First-principles data

MnB4O7 in Cmcm by r2SCAN+U and HSE06 -> static εr 8
4H-BaSrMn₂O₆, at 300 kelvin by r2SCAN+U -> phonon thermal conductivity 4.7 W/(m·K), κL (isotopically pure) 4.7 W/(m·K), lattice thermal conductivity at a grain size of 100 nm 3.8 W/(m·K), thermal diffusivity of the lattice 1.8 mm²/s, CV per unit volume 2.65 MJ/(m³ K), anharmonic phonon linewidth as a percentage of phonon frequency (weighted by heat capacity) 2.0
trigonal Zr₁₀Ge₆C in P-31m, #162 by r2SCAN meta-GGA -> ρ(300 K) 74 uOhm cm
orthorhombic La₂AgInS₅ in Cmc2₁, #36 by r2SCAN meta-GGA -> effective LO phonon energy ħω_LO 30 meV
monoclinic Tl₂Cu₂NpS₄ in C2/m, #12, at 300 kelvin by r2SCAN meta-GGA -> median speed of the phonons responsible for heat conduction along the easiest heat-flow direction 1.1 km/s, median phonon scattering time for heat-carrying modes in the direction of best heat conduction 3.4 ps
triclinic Ge₄SeS₃ in P-1, #2, at 300 kelvin by r2SCAN+rVV10 -> percentage ratio of third-order to harmonic forces under classical thermal sampling 19, four-phonon share of heat-carrying phonon scattering in per cent 9, coherence contribution to lattice thermal conductivity in percent 4
GdScO3 in Pnma by r2SCAN meta-GGA -> directionally averaged linear thermal expansion coefficient αL at 100 K 3.1 ppm/K, directionally averaged linear thermal expansion coefficient αL at 200 K 6.1 ppm/K, directionally averaged linear thermal expansion coefficient αL at 300 K 7.6 ppm/K, directionally averaged linear thermal expansion coefficient αL at 400 K 8.3 ppm/K, directionally averaged linear thermal expansion coefficient αL at 500 K 8.7 ppm/K, directionally averaged linear thermal expansion coefficient αL at 700 K 9.0 ppm/K [expt.: linear thermal expansion coefficient 10.9 10⁻⁶/K (orthorhombic perovskite, single crystal)]
tetragonal MgIn₂Te₄ in P-42m, #111 by r2SCAN meta-GGA -> NLO coefficient d_powder 58.9 pm/V, d_max for E(2ω) ∥ E(ω) 80.5 pm/V, Miller δ 0.198 pm/V